DFT results

[r²SCAN+rVV10 with independent particles and HSE06's gap, at 589 nm] Cl4GaIn (#52): birefringence at 589 nm, if that lies below the direct gap = 0.047, refractive index at 589 nm, if that lies below the direct gap = 1.93
[r²SCAN with independent particles and HSE06's gap, at 589 nm] CdCs2Se4Ti (#70): birefringence at 589 nm, if that lies below the direct gap = 0.129, refractive index at 589 nm, if that lies below the direct gap = 2.22
[r²SCAN with independent particles and HSE06's gap, at 589 nm] Ba2HfO6Ti (#225): birefringence at 589 nm, if that lies below the direct gap = 0.000, refractive index at 589 nm, if that lies below the direct gap = 2.20
[r²SCAN with independent particles and HSE06's gap, at 589 nm] F2O3SnW (#1): birefringence at 589 nm, if that lies below the direct gap = 0.111, refractive index at 589 nm, if that lies below the direct gap = 2.12
[r²SCAN+rVV10 with independent particles and HSE06's gap, at 589 nm] Br6InRbZr (#146): birefringence at 589 nm, if that lies below the direct gap = 0.057, refractive index at 589 nm, if that lies below the direct gap = 2.18
[r²SCAN+rVV10 with independent particles and HSE06's gap, at 589 nm] ScIn2Cl4F (P4/mmm): birefringence at 589 nm, if that lies below the direct gap = 0.015, refractive index at 589 nm, if that lies below the direct gap = 2.16
[r²SCAN+rVV10 with independent particles and HSE06's gap, at 589 nm] CsBr2Cl (Pnma): birefringence at 589 nm, if that lies below the direct gap = 0.726, refractive index at 589 nm, if that lies below the direct gap = 2.07
[r²SCAN+rVV10 with independent particles and HSE06's gap, at 589 nm] Ge2LiN3 (#44): birefringence at 589 nm, if that lies below the direct gap = 0.016, refractive index at 589 nm, if that lies below the direct gap = 2.20
[r²SCAN with independent particles and HSE06's gap, at 589 nm] monoclinic MoO4Zn: birefringence at 589 nm, if that lies below the direct gap = 0.229, refractive index at 589 nm, if that lies below the direct gap = 2.48
[r²SCAN with independent particles and HSE06's gap, at 589 nm] Cu3Li3Nb2S8 (#199): birefringence at 589 nm, if that lies below the direct gap = 0.000
[r²SCAN with independent particles and HSE06's gap, at 589 nm] F9Hg6PTe4 (#87): birefringence at 589 nm, if that lies below the direct gap = 0.030, refractive index at 589 nm, if that lies below the direct gap = 2.41
[r²SCAN with independent particles and HSE06's gap, at 589 nm] SrMg2N2 (P-3m1): birefringence at 589 nm, if that lies below the direct gap = 0.089, refractive index at 589 nm, if that lies below the direct gap = 2.37
[r²SCAN with independent particles and HSE06's gap, at 589 nm] CdF6Hg2Sn (#58): birefringence at 589 nm, if that lies below the direct gap = 0.214, refractive index at 589 nm, if that lies below the direct gap = 1.98
[r²SCAN+rVV10 with independent particles and HSE06's gap, at 589 nm] B2In3O12Ta3 (#189): birefringence at 589 nm, if that lies below the direct gap = 0.041, refractive index at 589 nm, if that lies below the direct gap = 2.40
[r²SCAN with independent particles and HSE06's gap, at 589 nm] BF4In (#62): birefringence at 589 nm, if that lies below the direct gap = 0.010, refractive index at 589 nm, if that lies below the direct gap = 1.64
[r²SCAN+rVV10 with independent particles and HSE06's gap, at 589 nm] CsAu3Te2 (P-3m1): birefringence at 589 nm, if that lies below the direct gap = 0.096, refractive index at 589 nm, if that lies below the direct gap = 2.98